Simulation summary

Sn₂HgBi₂(001) surface (#2), film thickness 23.0 Å; optB86b-vdW; work function 4.26 eV
Ta₅Te₂ (#139), free-standing 2D crystal, 2-layer; HSE12s (remark: doubtful); work function 3.88 eV